Calculated properties

According to transition-state theory on r²SCAN+rVV10, the reaction MoCl5 → MoCl4* + Cl* at a full inhibitor layer of 1-hexene (bound by BuCHCH2 → C6H11* + ½ H2; 0.7 per nm²) on bare molybdenum(110) (supercell area 1.54 nm², p_gas = 10 Pa) (remark: not checked against measurements; an upper limit; with estimated vibrations) has a log10 of the reaction probability per collision (400 °C) of 0.0.
According to transition-state theory on r²SCAN+rVV10, the reaction [C4H10O3P]* + Ru(chd)(CO)3 → [C4H10O3P]Ru(chd)(CO)2* + CO (Ru(chd)(CO)3 = tricarbonyl(1,3-cyclohexadiene)ruthenium) at a full inhibitor layer of butylphosphonic acid (bound by BuPO3H2 → PC4H10O3* + ½ H2; 5.6 per nm²) on clean (100) surface of TiN (supercell area 1.78 nm², p_gas = 10 Pa) (remark: not checked against measurements; from a constrained structure, not a true saddle; with estimated vibrations) has a log10 of the reaction probability per collision (250 °C) of -81.2.